DFT results

HSE06 hybrid DFT predicts that Ta5W4Mo (P4/mmm) has a ΔH_f of -0.12 eV/atom.
PET-OMAD-S+D3(BJ) (machine-learned potential) gives orthorhombic Cu₂SnS₂Se (Cmc2₁, no. 36) a ΔH_f of -0.35 eV/atom.
DFT-LDA gives Hf2PtS4Te2 (P3m1) (remark: doubtful: it includes the strain energy of another functional's geometry) a ΔH_f of -1.08 eV/atom.
r2SCAN meta-GGA predicts that tetragonal LaRuPtSi₂ (P4/nmm, no. 129) has a ΔH_f of -1.08 eV/atom.
DFT-LDA predicts that tetragonal Cd₂OSe (I4̄2d, no. 122) (remark: doubtful: it includes the strain energy of another functional's geometry) has a ΔH_f of -0.80 eV/atom.
MS0 predicts that tetragonal CoPtRu₂Al₄ (P4mm, no. 99) (remark: doubtful: it includes the strain energy of another functional's geometry) has a ΔH_f of -0.86 eV/atom.
DFT (PBEsol) gives orthorhombic RbNa₂P (Pmmn, no. 59) a ΔH_f of -0.27 eV/atom.
rev-vdW-DF2 predicts that trigonal RbCuAlF₆ (P312, no. 149) (remark: doubtful: it includes the strain energy of another functional's geometry) has a ΔH_f of -2.83 eV/atom.
DFT (PBEsol) predicts that Na4Tl4As3P (P1) has a ΔH_f of -0.14 eV/atom.
PET-OMat-S (machine-learned potential) gives trigonal CoTeBr (P3m1, no. 156) (remark: doubtful: it includes the strain energy of another functional's geometry) a ΔH_f of -0.33 eV/atom.
TM gives CoPdSe3 (R3c) (remark: doubtful: it includes the strain energy of another functional's geometry) a ΔH_f of -0.24 eV/atom.
PET-OMat-S (machine-learned potential) gives cubic Cs₂InCrCl₆ (Fm3̄m, no. 225) (remark: not the ground state) a ΔH_f of -1.64 eV/atom.